Calculations on magnesium niobium oxide (Mg₆NbO₈) in Pmma with DFT-r2SCAN yield a mean atomic volume of 10.2 Å³/atom.
Calculations on nickel vanadium oxide (Ni₄VO₅) in I4/m (temperature: 300) with DFT-HSE06 yield a HSE06-BTE ratio of four-phonon to total scattering for heat-conducting modes at T = 300 K of 4.8 %, a mean free path above which phonons carry half of the heat at 300 K (Boltzmann transport, HSE06) of 96.4 nm and a HSE06 gain in phonon thermal conductivity at 300 K on removing isotope scattering of 1.9 %.
Calculations on thallium tungsten oxide (Tl₄WO₅) in I4 with r2SCAN+rVV10 yield a shear modulus of elasticity of 23 GPa and a Young's modulus of elasticity of 61 GPa.
With DFT-r2SCAN, we obtain for NbMnB4 in P6/mmm a heat of formation of -0.54 eV atom⁻¹.
Calculations on zinc palladium oxide (ZnPdO₃) in P3̄1c with G0W0@r2SCAN yield a G₀W₀ conduction-band complexity factor of 6.8, a G0W0 electron effective mass along the lightest direction of 0.72 m_e, a maximum eigenvalue of the G0W0 electron effective mass tensor of 1.46 m_e, an assured Nv*K* for electrons from one-shot GW of 6.8 and an assured DOS mass md* for electrons from G₀W₀ of 3.92 m_e.
With r2SCAN+rVV10, we obtain for the (001) face of biphenyl (diphenyl) a γ_surf of 0.10 J/m^2.
Calculations on the (100) face of NiCuAl₄ intermetallic in P4/mmm (spin polarization neglected) with DFT-r2SCAN yield a γ_surf of 1.56 J/m^2.
Calculations on thallium telluride (TlTe₂) in P3̄m1 with optB86b-vdW yield a heat of formation of 0.02 eV atom⁻¹.
Calculations on LiSc2O3 in Cmmm with DFT-r2SCAN yield a bulk modulus B0 of 175 GPa.
With r2SCAN+rVV10, we obtain for potassium palladium hydride (K₂PdH₆) in Fm3̄m a heat of formation of -0.29 eV atom⁻¹.
Calculations on yttrium magnesium aluminum carbide (YMg₄Al₇C₈) in P3m1 with DFT-HSE06 yield a calculated energy gap of 2.06 eV.
Calculations on Fe1 N1 O3 W1 in P1̄ with r2SCAN+U yield a heat of formation of -1.43 eV atom⁻¹.
Calculations on the (100) face of rocksalt yttrium monosulfide with DFT-r2SCAN yield a vacuum work function of 2.25 eV.
With DFT-r2SCAN, we obtain for SnGeSe2 in R3m a mean atomic volume of 27.6 Å³/atom.
With Boltzmann equation in the hybrid HSE06, we obtain for Br2 Cs1 In1 O3 Se1 in P1̄ (temperature: 300) a HSE06-BTE average phonon linewidth normalized by frequency at 300 K of 8.96 %.
With r2SCAN+rVV10, we obtain for aluminum tin germanide (AlSn₂Ge₂) in I4̄ a bulk modulus B0 of 55 GPa.